Simulation summary

3C-SiC [F-43m] by PBE+D4 → relative total energy (R3m phase taken as zero) 0.42 meV atom⁻¹